Computed values

Crystal, Space group, System, Method, Lattice mismatch strain with the MgO(001) substrate at the best simple match [%], Lattice mismatch strain on MgO(001) (best symmetry-preserving match) [%], Lattice mismatch strain with MgO(001) for the best simple match that retains symmetry [%], Smallest commensurate supercell area on MgO(001) with strain ≤ 2% [Å²]
Mn6Co4Al5, #139, substrate: MgO(001), r²SCAN, 5.8, 5.8, 5.8, 71